{"formula": "niobium vanadium oxide (Nb2VO3)", "sg": "P4/mmm", "xc": "r²SCAN", "formation energy per atom [eV/atom]": -2.20}
{"formula": "LiGdGe28Te6Se24", "sg": "Pm", "xc": "HSE06", "calculated energy gap [eV]": 0.77}
{"formula": "NaTa4Ni20Cu4Te4", "sg": "P4/mmm", "xc": "r2SCAN+rVV10", "formation energy per atom [eV/atom]": -0.24}
{"formula": "cobalt manganese molybdenum nitride (CoMn3MoN5)", "sg": "P63mc", "case": "compare: mixture", "xc": "PBEsol", "PBEsol equilibrium volume [Å^3/atom]": 8.66, "PBEsol formation energy [eV/atom]": -0.307, "highest PBEsol on-site magnetic moment [μ_B]": 2.63}
{"formula": "gadolinium sulfide (Gd2S3)", "sg": "Pnma", "xc": "r²SCAN", "calculated energy gap [eV]": 1.06, "experiment": "Gd2S3 (phase not stated): band gap = 2.55 eV"}
{"formula": "strontium palladium arsenide (SrPdAs)", "sg": "P63/mmc", "xc": "r2SCAN+rVV10", "atomic volume [Å^3/atom]": 23.4}
{"formula": "barium tungsten oxide (Ba4W3O12)", "sg": "R-3m", "xc": "r²SCAN", "formation energy per atom [eV/atom]": -2.83}
{"formula": "strontium tin oxide (Sr3SnO5)", "sg": "Imma", "xc": "HSE06", "calculated smallest valence-to-conduction band separation at the same k-point [eV]": 4.45}